DFT results

Ag₃Te₂Cl₂ [C2/m] was studied in r²SCAN+rVV10, where its number of 3p electrons per chlorine atom in filled states equals 5.6 and its occupied Cl 3p band center relative to the Fermi level equals -3.87 eV.
Within DFT-r2SCAN, Ni₂TiSn [P6₃/mmc] is found to have a number of 3d electrons per nickel atom in filled states of 8.9, an occupied Ni 3d band center relative to the Fermi level of -2.22 eV, a number of 3d electrons per titanium atom in filled states of 2.9, an occupied Ti 3d band center relative to the Fermi level of -2.05 eV, a number of 5s electrons per tin atom in filled states of 1.4 and an occupied Sn 5s band center relative to the Fermi level of -8.62 eV.